Calculations on a free-standing (001) film of 6 cation layers cut from tetragonal (P42/nmc) Hf0.5Zr0.5O2 (indexed on a 3.6 × 3.6 × 5.2 Å cell, Hf and Zr in alternate planes, at +3% biaxial strain, bare, held to its symmetry) with r²SCAN+rVV10 (remark: not checked against measurements; keeps its phase only while its symmetry is held) yield a specific surface energy (mean of both faces, relative to the equally strained crystal) of 1.68 J/m², an energy above the unstrained bulk P21/c phase of 676.9 meV per cation, a ΔE above the lowest-energy configuration found for the same film of 112 meV per cation and an abs. face-to-face vacuum-level offset of 0.00 eV. Calculations on an m-ZrO2 (111) slab in vacuum (P21/c, 8 cation layers) (adsorbate density 4 H2O/49 Å² on each face) with r²SCAN+rVV10 (remark: this method missed its lab check) yield a specific surface energy (mean of both faces, relative to the crystal and free H2O at 0 K) of -0.16 J/m² and a [E(slab + n H2O) − E(bare slab) − n E(H2O)]/n of -1.333 eV. With HSE06 on r²SCAN+rVV10 geometries, we obtain for a T-phase (P42/nmc) HfO2 (110) film with 8 layers of metal ions and vacuum on both sides (clean slab, indexed to a 3.6 × 3.6 × 5.2 Å bulk cell) (remark: not checked against measurements; it may have no barrier to the lower form; only metastable) a specific surface energy (mean of both faces) of 1.72 J/m², an energy with respect to the bulk monoclinic (P21/c) phase of 502.6 meV per cation and an abs. face-to-face vacuum-level offset of 0.01 eV.